TiV2Sb in P42/mmc
functional: optB88-vdW
N(E) within ~0.2 eV of EF: 1.409 states/eV per atom

AgF6Ti in P-1, #2
functional: r²SCAN
remark: without LO-TO splitting
maximum zone-center phonon frequency (no LO-TO splitting): 629 1/cm

ordered SnS0.75Se0.75Te0.5 in P3m1, #156
functional: rVV10
average volume per atom: 27.0 Å^3/atom

ordered In0.5Al0.5P0.5Sb0.5 in R3m, #160, +2.4% uniaxial deformation along [1-100]
functional: AM05
computed energy band gap: 0.00 eV

Cu2LiSr in R-3m, #166
functional: r²SCAN
ΔEf: -0.01 eV/atom

ordered Ba0.5Sr0.5FeC3 in Fm-3m, #225
functional: HSE
N(E) within ~0.2 eV of EF: 0.391 states/eV per atom
spin polarization near EF: 40.48 %
maximum local spin moment: 2.644 μ_B

Sc3Se2S2 in C2/m
functional: HISS+SOC
computed energy band gap: 0.00 eV

Al4NP2Sb in P3m1, #156
functional: MS-PBEl
average volume per atom: 20.0 Å^3/atom

In3NPAs in P3m1, at 1 GPa
functional: HSE
computed energy band gap: 0.00 eV

delafossite CoO2Pd in R-3m, #166
functional: PBEsol+DMFT
max. long-lived d moment (PM state): 0.090 μ_B
largest unscreened (instantaneous) d-shell local moment: 1.031 μ_B
mass enhancement m*/m: 1.241

SrNiMn2 in R3m
functional: PET-OMat-S (machine-learned potential)
remark: not the ground state; without LO-TO splitting
maximum zone-center phonon frequency (no LO-TO splitting): 245 1/cm

CuHg2InSe4 in I-42m, #121, in the unit cell of CuHg2GaSe4
functional: HSE
computed energy band gap: 0.41 eV

yttrium monoaluminate in R-3c, #167, biaxially strained by -1.2% in the (0001) plane
functional: PET-MAD-S 1.6 (machine-learned potential)
energy relative to the unstrained structure: 4.705 meV per atom
average in-plane stress (tensile positive): -6.183 GPa

InPS4Zn in Imma, #74
functional: r²SCAN
hole effective mass (harmonic mean over directions): 0.686 mₑ

Sn3SiGe in R3m
functional: r²SCAN
ΔEf: 0.10 eV/atom

AgBaGaZn2 in Imm2, #44, at 2 GPa
functional: HSE
N(E) within ~0.2 eV of EF: 0.352 states/eV per atom

delta-Al3Ni2 in P-3m1, -1% uniaxial strain along [11-20]
functional: mBEEF
N(E) within ~0.2 eV of EF: 0.250 states/eV per atom
energy relative to the unstrained structure: 0.956 meV per atom
stress along the uniaxial loading direction (positive for tension): -2.225 GPa

ordered CdS0.75Se0.25 in R3m, #160
functional: GGA-PBEsol
remark: doubtful
κL along the c axis at 300 K: 7.156 W m-1 K-1

ordered Hg0.25Zn0.75Se0.25Te0.75 in Pmm2, #25, shear strain of +2.25% between the [100] and [010] directions
functional: HSE
computed minimum vertical band gap: 1.212 eV
energy relative to the unstrained structure: 0.659 meV per atom
shear stress component: 0.325 GPa

BrFr2I4Li3 in C2/m, #12
functional: r²SCAN+D3(BJ)-ATM
effective mass of electrons: 0.31 mₑ

ordered In0.8Ga0.2P0.6As0.4 in R3m, #160
functional: N12-SX
computed minimum vertical band gap: 0.835 eV

In2Al3PAs4 in I-4m2
functional: LDA
elastic modulus C13: 54.14 GPa
elastic modulus C33: 100.8 GPa
elastic modulus C44: 47.26 GPa
Poisson's ratio νH in the Hill approximation: 0.279
HV (empirical estimate): 5.550 GPa
polycrystalline longitudinal sound velocity: 5.170 km s⁻¹

AgIK2O in P4/mmm, #123, in the unit cell of K2NaOI
functional: HSE
computed energy band gap: 1.91 eV

ordered Mg0.5Cd0.5S0.25Te0.75 in Cm, #8, at 1.5 GPa
functional: HSE
computed energy band gap: 2.15 eV